First-principles data

compound; symmetry; case; measured; method; remark; result
NbSSe; P6₃mc; free-standing 2D crystal, 3-layer stack; -; SCAN; -; density of states within about 0.2 eV of the Fermi energy 0.875 states/eV per atom
MnOF; Pnma; free-standing 2D crystal, 2-layer stack; -; PBE+U; -; ionization energy 7.66 eV
Ga₂AlNAs₂; Imm2; Sn substitutional on Ga (next to 4 As), on 1 of 10 sublattice sites; -; PET-OMAD-S (machine-learned potential); -; ΔE_sub 0.90 eV
alabandite (MnS); -; (001) surface plane, 20.4-Å-thick slab; -; PBE; not the ground state; γ_surf 0.32 J m⁻²
InAuNiSn (112̄0); P3m1; 8.3-Å-thick slab; -; PBEsol; -; vacuum work function 4.46 eV
GeSn2N4; R3m; -; -; r2SCAN+rVV10; doubtful: it includes the strain energy of another functional's geometry; ΔHf 0.03 eV/atom
CuSe (110); F4̄3m; 9.6-Å-thick slab; -; PBE+D3; doubtful: it includes the strain energy of another functional's geometry; γ_surf 0.75 J m⁻²
Sn₂Ge₅C; Pm; -; -; PBEsol; -; density of states within about 0.4 eV of the Fermi energy 0.253 states/eV per atom
NaLi2H3; P-3m1; (10-10) surface, 13.1 Å film; -; PBEsol; -; electron affinity 1.31 eV
In₂GaAlN₄ (112̄0); P3m1; 5.1-Å-thick slab; -; PBE; -; calculated minimum direct band gap 0.582 eV
wurtzite MgO (112̄0); -; 6.6-Å-thick slab; MgO (Fm-3m): surface energy = 1.2 J/m² (single crystal, solid-vapour); LDA; doubtful: it includes the strain energy of another functional's geometry; γ_surf 1.68 J m⁻²
Al₂In₂P₂AsSb; Pmm2; -; -; BLYP; doubtful: the gap is so narrow that the bands may be inverted; orientationally averaged effective hole mass (harmonic average) 0.069 mₑ